First-principles data

Crystal	Symmetry	Case	Theory	Remark	Result
Au3Ga2B	Pmm2	-	HSE06 hybrid DFT	-	calculated band gap 0.00 eV
HfZr4	I4/m	-	rev-vdW-DF2	-	density of states within about 0.2 eV of the Fermi level 1.522 states/eV per atom
Ti2Al	I4/mmm	-	DFT (PBEsol)	-	energy of formation -0.27 eV per atom
K3Br2ClF6	C2/m	-	DFT-LDA	-	energy of mixing from KClF2 and KBrF2 in the R-3m structure 0.972 meV/atom
Ta3WO6	R3	-	r2SCAN+D3(BJ)-ATM	-	density of states within about 0.4 eV of the Fermi level 0.520 states/eV per atom
GeSi2	Imma	pressure: 2 GPa	DFT (PBEsol)	without LO-TO splitting	top optical phonon 507 cm⁻¹
indium vanadate	Cmcm	ε_[100] = +1.6%, uniaxial	HSE06 hybrid DFT	-	calculated band gap 4.66 eV
BaAu2SiSe4	I222	-	HSE06 hybrid DFT	-	lattice constant a 6.602 Å; lattice constant b 8.193 Å; lattice constant c 8.330 Å; density 6.451 g/cm³; mean distance to the nearest neighbour 2.470 Å; mean distance from Au to its 2 nearest neighbours 2.450 Å